First-principles data

| Formula | Symmetry | Method | Calculated band gap [eV] |
|---|---|---|---|
| SrSnHgO$_2$Cl$_2$ | Cm | HSE06 | 3.31 |